Simulation summary

r2SCAN run on Ge solute at the fcc Ir Σ5 (001) twist grain boundary, most stable site, one solute atom per 0.74 nm² finished: distance between the germanium solute and its closest iridium neighbor = 2.43 Å, Ge solute charge from Bader analysis = 0.67 e, Voronoi polyhedral volume of the Ge solute atom = 15.0 Å³